Computed values

With r²SCAN+rVV10, we obtain for rhombohedral Cs4I6Sr [R-3c, No. 167] a V/N of 50.9 Å³/atom.

Calculations on monoclinic C3Ti4 [C2/m, No. 12] with r2SCAN meta-GGA yield a V/N of 11.5 Å³/atom.

With r2SCAN meta-GGA, we obtain for hexagonal GaInO7Zn4 [P63/mmc, No. 194] a one-dimensional r.m.s. amplitude of vibration of zinc atoms at 298 K of 0.082 angstrom, a one-dimensional r.m.s. amplitude of vibration of indium atoms at 298 K of 0.069 angstrom, a one-dimensional r.m.s. amplitude of vibration of gallium atoms at 298 K of 0.068 angstrom and a one-dimensional r.m.s. amplitude of vibration of oxygen atoms at 298 K of 0.079 angstrom.

Calculations on orthorhombic AsGaSr [Pnma, No. 62] with r²SCAN+rVV10 (remark: without LO-TO splitting) yield a highest phonon wavenumber at q = 0 (without LO–TO splitting) of 214 1/cm.